DFT results

## HfTiOS (P-3m1, #164)
DFT-r2SCAN results
volume: 13.3 Å³/atom

## ScAgO2 (P63/mmc), -0.5% biaxial strain in the (0001) plane
DFT-PBEsol results
volume: 13.4 Å³/atom